Computed values

[HSE06 hybrid DFT] rhombohedral Zn3CdMgSe5 (R3m), cell parameters taken from MgCdZn3S5: theoretical band-gap energy = 2.6 eV
[r2SCAN+SOC] rhombohedral VYN2 (R-3m): theoretical band-gap energy = 0.0 eV